Calculated properties

Al4Au3IrLa2 (space group P-4m2, tetragonal), neutral iridium on the lanthanum site (Ir_{La}), 30-atom simulation cell, with respect to the elemental phases; TM (remark: doubtful: it includes the strain energy of another functional's geometry); E_form 4.6 eV
skippenite (Bi2Se2Te), substitutional ruthenium on the bismuth site (Ru_{Bi}), on 1 of 14 sublattice sites; r2SCAN+rVV10; lattice parameter along the a axis 4.200 Å; c 29.60 Å; average distance from the dopant site to its 6 nearest neighbors 2.640 Å; volume change per atom -2.874 %